Simulation summary

With GGA-PBEsol, we obtain for the band of the bend of GaH bonded to three N (mixed with the wag of H bonded to two Ga; 2 modes per cell) at the reacting site after the step H2(g) → H* + H* (at an adatom and the nearest rest atom (bare Ga and bare Ga)) on clean GaN(0001)-2×2 with Ga adatoms (slab model with a cell area of 1.0 nm²) (remark: not checked against measurements; the product may have lower forms; less sure, as it couples to atoms that were held) an integrated IR absorption intensity per cell, polarised along the surface normal of 0.0 km/mol. With harmonic transition-state theory on rev-vdW-DF2, we obtain for the acac-release step SiH3OC(CH3)(CHC(CH3)(O))* ⟶ acac* + SiH3* at the Mo(111) surface (acac: acetylacetonate) (remark: this method missed its lab check on barriers; a lower, chelated state may have been missed; it probably has a faster way to split; only an estimate, as no saddle converged) a lg(k_fwd/s⁻¹) at 200 °C of 12.1, a lg(k_fwd/s⁻¹) at 300 °C of 12.2 and a lg(k_fwd/s⁻¹) at 400 °C of 12.3. Calculations on Ir(MeCp)(chd) adsorbed on Ir(111) precovered with 5.0 O per nm² (1.61 nm² cell, chd: 1,3-cyclohexadiene) with rev-vdW-DF2 yield a d(C_ads–Ir_surf), shortest of 2.14 Å, a maximum Ir–C bond distance in the adsorbate of 2.32 Å, a length of the longest C-C bond within the adsorbed species of 1.54 Å, an adsorbate Ir–H bond length of 1.97 Å and an adsorbate C–H bond length of 1.22 Å. With ωB97M-V/SMD//B3LYP-D4, we obtain for transition state 1 of the aqueous Si(NH2)F2-N(SiH3)2 + H3PO4 reaction (Si-N cleavage, silicon nitride cluster model) (3 further explicit waters, etchant at 1 mol/L, associative path; at this point: Si-O forms and H transfer) a Si-N Wiberg bond order (bond to the leaving group) of 0.75, an intrinsic atomic orbital (IAO) charge on the Si center of 1.90 e, a leaving-nitrogen IAO charge of -1.34 e and a Si-O Wiberg bond order (forming bond) of 0.23. Calculations on interstitial B in monoclinic HfO2 (P21/c) (net spin 1 μB at charge -2 and 0 μB at charge -3, in a metastable form at charge -3) with HSE06 (remark: one charge is never the lowest (negative U); such barriers missed their lab check, and real ones can be far lower) yield a classical electron capture barrier at charge -2 from the configuration coordinate diagram of 0.00 eV and a Marcus activation energy for electron capture by the defect in charge state -2 of 0.00 eV. With GGA-PBEsol, we obtain for the band of the Si-H stretch of SiH bonded to three Si (one mode per cell) at the reacting site after the step GeH4(g) → GeH3* + H* (at an adatom and the nearest rest atom (bare Si and bare Si)) on clean Si(111)-2×2 with adatoms (slab model with a cell area of 1.5 nm²) (remark: the product may have lower forms) a d_avg of the bonds involved in the stretching mode of 1.508 Å. Calculations on the gas-phase protolysis TaBr5 + CH3OH → Ta(CH3O)Br4 + HBr with transition-state theory with Eckart tunneling on ωB97M-V//ωB97X-D3(BJ) (remark: this method missed its lab check on rates; overstated, as the saddle lies below the reactants) yield a log10 of the reaction efficiency k/k_coll at 100 °C in the high-pressure limit of -3.5, a log10 of the reaction efficiency k/k_coll at 200 °C in the high-pressure limit of -3.8, a log10 of the reaction efficiency k/k_coll at 300 °C in the high-pressure limit of -4.0 and a log10 of the reaction efficiency k/k_coll at 400 °C in the high-pressure limit of -4.1. Calculations on the etch reaction 1/2 In2O3(s) + 3 HCl(g) + 2 pyridine(g) → InCl3(py)2(g) + 1.5 H2O(g) (py = pyridine) of In2O3 in its bulk form (Ia-3) with r²SCAN+rVV10 yield an overall reaction energy per removed atom of -2.47 eV. With PBE0-D3(BJ), we obtain for the gas-phase reaction PMe2(NCO) → PMe2 + NCO a length of the P-N bond to the dissociating ligand before dissociation of 1.717 Å, a total WMBO to the leaving ligand of 0.82, an inverse compliance constant of the breaking bond of 311 N/m, a Q_Bader(L), L = leaving ligand, reactant geometry of -0.78 e and a bond snapping energy (electronic, unrelaxed fragments) of 390 kJ mol⁻¹. Calculations on MoCl5 adsorbed on a full inhibitor layer of (tert-butyl)(dimethylamino)dimethylsilane (bound by SiMe2(tBu)(NMe2) + H* → SiC6H15* + C2H7N; 2.1 per nm²) on amorphous SiO2 with 4.1 OH/nm² (1.45 nm² periodic slab model) with transition-state theory on optB88-vdW//r²SCAN+rVV10 (remark: not checked against measurements; one patch of a glass that a learned potential made; the slab has a lower form; with estimated vibrations) yield an activation energy of non-dissociative desorption at 400 °C (Arrhenius) of 0.81 eV, a common logarithm of k_des in s⁻¹ for the molecularly adsorbed species leaving intact at 250 °C of 8.7, a common logarithm of k_des in s⁻¹ for the molecularly adsorbed species leaving intact at 400 °C of 10.5 and a common logarithm of k_des in s⁻¹ for the molecularly adsorbed species leaving intact at 550 °C of 11.6. With r²SCAN, we obtain for polar orthorhombic (Pca21) ZrO2 with Ge on 6.25% of the cation sites ((111) film at +1% biaxial strain, one quasi-random Zr30Ge2O64 cell, uniform polarization reversal through the tetragonal structure) (remark: the same calculation in r2SCAN+rVV10 missed its lab check; real films switch at far lower fields) a homogeneous-switching coercive field from the path's steepest slope, forward of 7.9 MV/cm and an ideal coercive field from the steepest point of the switching energy profile, backward of 5.7 MV/cm. Calculations on a Zr atom (bonded to 2 Cl and 10 C) of gaseous dichlorobis(cyclopentadienyl)zirconium (ZrCp2Cl2) (free molecule) with r²SCAN on r²SCAN+rVV10 geometries yield a Bader effective charge of zirconium in the ground state of 2.17 e and an atoms-in-molecules (AIM) charge on Zr with the core vacancy present and its charge counted of 1.99 e.